Simulation summary

Calculations on Ce6ScO12 in R-3 with r2SCAN meta-GGA yield a G of 66 GPa and a Young's modulus (Y) of 172 GPa.